Compound	Space group	System	Functional	Remark	Result
monoclinic zirconium(IV) oxide	-	Cl$_\text{O}$ defect, 3-fold Zr-coordinated O site, mean distance 2.09 Å, total magnetic moment 1 μB for q = 0 and 0 μB for q = -1	r²SCAN	one charge would lose its carrier to a band; such energies were too low in their lab check	vertical photoionization energy (electron release from charge -1) 0.30 eV
beta-Ga2O3	C2/m	Sn on Ga's site next to a vacancy of O, on the Ga site with 4 O neighbours at a mean 1.84 Å and the O site with 3 Ga neighbours at a mean 1.91 Å, net spin 1 μB at charge +2 and 0 μB at charge +1, in a metastable form at charge +2	r²SCAN	one charge is never the lowest (negative U); the pair isn't bound at some charges; the host also self-traps holes; such energies were too low in their lab check	vertical photoionization energy (hole release from charge +2) 1.26 eV